Rb6MgCl8(2 1 0) surface (Fm-3m)
functional: r2SCAN meta-GGA
surface energy: 0.19 J/m²

Tb3Mn2Co7 (R-3m)
functional: r2SCAN meta-GGA
remark: 4f levels left out
calculated band gap: 0.00 eV

Bi4O4Se3 (Cm)
functional: r2SCAN meta-GGA
bulk modulus: 51 GPa

Mg3Fe3(PO4)4 (P1)
functional: HSE06 hybrid DFT
calculated least direct gap: 3.91 eV